Simulation summary

- InGaZnO4 in a low-density amorphous state at 4.75 g/cm³, O atom (bonded to 2 In, 1 Ga and 1 Zn; 3.41 Å from the defect) at an O vacancy holding one H (charge -1; as H on metal; the missing O was bonded to 1 In, 1 Ga and 1 Zn; nearest metals Zn at 1.6 Å, Ga at 2.0 Å, In at 2.5 Å, Ga at 3.2 Å and Zn at 3.7 Å): HSE06 on r²SCAN geometries (remark: such values missed their lab check; a learned potential made the glass; metals trap two of the electrons, and in HSE06 such forms are almost never as stable as charge +1) ¹⁷O C_Q -3.35 MHz
- amorphous In-Ga-Zn oxide (In:Ga:Zn = 2:1:1), O atom (bonded to 1 In and 2 Ga at 1.81 to 2.16 Å), defect-free, quenched sample 2: r²SCAN with semicore states (remark: such values missed their lab check; a learned potential made the glass) ¹⁷O C_Q -4.94 MHz
- amorphous In-Ga-Zn oxide (In:Ga:Zn = 3:1:2), O atom (bonded to 2 In and 1 Zn at 1.89 to 2.11 Å), defect-free, quenched sample 1: LAK on r²SCAN geometries (remark: such values missed their lab check; a learned potential made the glass) ¹⁷O C_Q 3.09 MHz
- amorphous-phase In2O3, O atom (bonded to 4 In; 2.72 Å from the defect) at interstitial H (charge -1; as H on metal; nearest metals In at 1.9 Å, In at 2.0 Å, In at 2.9 Å, In at 3.0 Å and In at 3.2 Å): r2SCAN meta-GGA (remark: such values missed their lab check; a learned potential made the glass; usually not the lowest form at this charge; the sign means little, as η is near 1) ¹⁷O C_Q -0.62 MHz, ηQ 0.91
- amorphous In-Ga-Zn-O (In:Ga:Zn = 1:2:1), O atom (neighbours In at 2.05 Å (which has 5 O), In at 2.11 Å (5 O), In at 2.14 Å (4 O); 3.02 Å from the defect) at an O vacancy (charge 0; the missing O was bonded to 1 In and 2 Ga; nearest metals In at 1.6 Å, Ga at 1.7 Å, Ga at 2.9 Å, In at 3.1 Å and Zn at 3.4 Å): HSE06 on r²SCAN geometries (remark: such values missed their lab check; a learned potential made the glass; includes a lasting rearrangement of the glass) ¹⁷O C_Q 6.35 MHz, ηQ 0.44